DFT results

Formula; Symmetry; Case; Theory; Remark; Result; lab value
Hf2SSe3; P21/m; sheet, 2 layers; r2SCAN+D3(BJ); -; E_vac − E_VBM 6.0 eV; -
(101) InBi surface; P4/nmm, #129; film thickness 10.4 Å; r²SCAN; -; E_vac − EF 4.0 eV; -
NaAg11Sb4O16; P2, #3; -; HSE06; -; ΔHf -0.7 eV atom⁻¹; -
Hf2CuGe2; C2/m, #12; -; PBEsol; -; ΔHf -0.6 eV atom⁻¹; -
AlB2-type CrB2; P6/mmm; Sc substituting for Cr, 1 in 8; HISS; -; "DOS near EF (about ±0.4 eV) 0.161 states/eV per atom; spin polarization near the Fermi level 3.50 %; net μ_spin per cell 16.06 μB; largest atomic spin magnetic moment 2.591 μB"; -
SnSe; P21/m, #11; -; PET-MAD-S 1.6 (machine-learned potential); doubtful: it includes the strain energy of another functional's geometry; ΔHf -0.4 eV atom⁻¹; SnSe (Pnma): formation enthalpy = -88.7 kJ/mol (298.15 K)
(010) GaNbO4 surface; Pnc2, #30; film thickness 9.3 Å; WC; -; E_vac − E_VBM 8.5 eV; -
Ti3Si2Ge4; C2, #5; -; vdW-DF-cx; -; DOS near EF (about ±0.4 eV) 0.444 states/eV per atom; -
(001) SrLa5In6 surface; Immm, #71; film thickness 8.3 Å; r²SCAN; -; surface formation energy 0.8 J/m^2; -
(11-20) Ti2Nb2C3N surface; R-3m, #166; film thickness 6.2 Å; HSE06; -; DOS near EF (about ±0.2 eV) 0.358 states/eV per atom; -
Ba2ScTiO6; Fm-3m; -; HSE06; -; "elastic stiffness coefficient c44 79.80 GPa; largest atomic spin magnetic moment 0.192 μB; Poisson's ratio (Hill) 0.299; vL (polycrystal) 6.583 km s⁻¹; isotropic aggregate VS 3.524 km s⁻¹; elastic-constant Debye temperature TD 491.8 K"; -
Ir2Al3; P-3m1, #164; point defect Kr_i (q = 0), 45-site supercell, μ_Al at the Al-rich limit; r²SCAN; -; formation energy E_f 4.4 eV; -